the Cr-Mn-In compound Cr3MnIn2 (P4mm, #99) was studied in GGA-PBEsol (remark: doubtful; without LO-TO splitting), where its highest-frequency Γ mode without LO–TO splitting equals 261 cm⁻¹. quaternary Heusler MnCoNiSn (F-43m, #216) ((001) biaxial strain, ε∥ = +1%, ε⊥ = 0) was studied in r²SCAN (remark: without LO-TO splitting), where its highest-frequency Γ mode without LO–TO splitting equals 227 cm⁻¹. the scandium cobalt oxide Sc6CoO12 (R-3, #148) was studied in SevenNet-l3i5 (machine-learned potential) (remark: without LO-TO splitting), where its highest-frequency Γ mode without LO–TO splitting equals 596 cm⁻¹. Within GGA-PBEsol, the Cr-Mn-Ni compound CrMn2Ni (P4/mmm, #123) ([100] axis strained by +1.5%, remaining dimensions unchanged) (remark: doubtful; without LO-TO splitting) is found to have a highest-frequency Γ mode without LO–TO splitting of 291 cm⁻¹.